Calculations on lead dioxide(100) surface (I4/m) (t_film = 11.2 Å) with hybrid DFT (HSE06) yield a calculated minimum direct band gap of 0.982 eV.
With hybrid DFT (HSE06), we obtain for As1 Ga3 N1 Sb1(010) surface (Imm2) (t_film = 5.9 Å) a calculated band gap of 0.00 eV.
Calculations on Ga1 Hf1 Ir2 (Fmmm) with DFT (r2SCAN) yield a ρ_calc of 16.86 g/cm³, an avg. NN distance rNN of 2.746 Å and an average bond length from Hf to its 12 closest atoms of 2.818 Å.
With PET-MAD-S 1.6 (machine-learned potential), we obtain for Pt8 Sn1 (I4/mmm) a heat of formation of -0.16 eV per atom.
With hybrid DFT (HSE06), we obtain for a neutral In vacancy (9-fold site) in Ni3AuIn2 (P-6m2) (36-atom cell, from the pure elements) (remark: doubtful: it includes the strain energy of another functional's geometry) a formation energy of 3.04 eV.
Calculations on Co1 Cr2 Ga1 O6 (R3) with PET-OMat-S+D3(BJ) (machine-learned potential) yield a shear modulus (VRH average) of 107.6 GPa, a modulus of elasticity (Hill average) of 275.1 GPa, an elastic modulus C11 of 355.8 GPa, an elastic modulus C12 of 146.3 GPa, an elastic modulus C13 of 138.6 GPa and an elastic modulus C33 of 307.4 GPa.
With DFT (r2SCAN), we obtain for a substitutional selenium impurity at the chlorine site in Au1 Cl1 Rb2 (R3̄m) (1/7 substitution) a ΔE_sub of 3.21 eV.
With DFT (LDA), we obtain for neptunium diarsenide(100) surface (P4/nmm) (t_film = 7.8 Å) an average DOS within approximately ±0.2 eV of the Fermi level of 2.904 states/eV per atom, a spin polarization near the Fermi level of 86.44 % and a highest spin moment of any atom of 3.471 Bohr magnetons.
Calculations on Rh3 Y2 Zr1(101̄0) surface (P3̄m1) (t_film = 16.3 Å) with DFT (r2SCAN) yield a work function φ of 2.91 eV.
Calculations on As5 Ga6 P1(100) surface (C2) (t_film = 11.9 Å) with DFT-PBEsol yield an ionisation energy of 4.97 eV.
With AM05, we obtain for Ag6 Ca1 Sr2(101̄0) surface (P6/mmm) (t_film = 14.1 Å) a work function φ of 2.76 eV.
Calculations on Sc4Te3Se3 (C2) with SevenNet-l3i5+D3(BJ) (machine-learned potential) yield a heat of formation of -1.45 eV per atom.